First-principles data

Within DFT (r2SCAN), substitutional W on the Cu site at the coincidence-site interface of Al-terminated θ-CuAl2(001) and Ta-terminated WC-structured TaN(0001) (substituting on the most compressed Cu site, one solute atom per 1.08 nm², matched at 3:15 surface cells, rotated by 15°, TaN strained by 0.1% and -3.7%) (remark: not checked against measurements; an idealized interface, with no sites tried inside the TaN) is found to have a segregation energy from a substitutional site in bulk CuAl2 (negative if bound) of -0.16 eV.
One F atom captured by the Ta monovacancy in tetragonal N2TaTi (I4_1/amd) was studied in RPBE on rescaled r²SCAN geometries (remark: not checked against measurements; the real crystal is probably full of vacancies, unlike this ideal one; the lone vacancy reconstructs, with one Ti atom moved from its own site to a site of Ta), where its log10 of the vacancies per host atom needed to trap half of the F (100 °C) equals -20.2, its log10 of the vacancies per host atom needed to trap half of the F (400 °C) equals -11.1 and its log10 of the vacancies per host atom needed to trap half of the F (800 °C) equals -6.9.
Within PBEsol on HSE06 geometries, Zn on Al's site next to a vacancy of Al in wurtzite AlN (P63mc) (charge -1, spin 3/2, about Cs symmetry, nucleus: Al with 4 N at 1.86 to 1.89 Å, 5.02 Å from the atom with the most spin, mean of 2 alike) (remark: the isotropic part lacks core polarization) is found to have an isotropic ²⁷Al hyperfine coupling a of -7.59 MHz and an axial ²⁷Al hyperfine coupling b (A∥ = a + 2b) of 0.32 MHz.
vacant O site in amorphous Ga–Zn oxide (Ga:Zn = 2:1) (168-atom sample no. 7) was studied in DD-PBE0 + transition-state theory with r²SCAN prefactors (remark: a learned potential made the glass; not checked against measurements; corrected for the glass's own relaxation), where its log10 of the diffusivity's Arrhenius prefactor in cm²/s (charge +2, 100 to 400 °C) equals -1.3.